| formula | space group | functional | result |
|---|---|---|---|
| Cl2Ge2Se3 | #44 | r²SCAN+D4 | formation energy with respect to competing phases 13 meV/atom |
| Ge2Rh2Th | #139 | DFT-r2SCAN | formation energy with respect to competing phases 23 meV/atom; Fermi-level density of states 0.64 per eV per atom |
| BPt3 | #8 | DFT-r2SCAN | formation energy with respect to competing phases 13 meV/atom; Fermi-level density of states 0.35 per eV per atom |
| CsSrPSe2S2 | Pnma | r²SCAN+rVV10 | formation energy with respect to competing phases -1 meV/atom |